Simulation summary

Calculations on copper molybdenum nitride (CuMo₁₇N₃₆) [R3m, No. 160] with r²SCAN yield a G of 189 GPa and a Young's modulus (Y) of 476 GPa.
Calculations on Ca₃Bi₄ intermetallic [Cmcm, No. 63] with r2SCAN+rVV10 yield a G of 14 GPa and a Young's modulus (Y) of 39 GPa.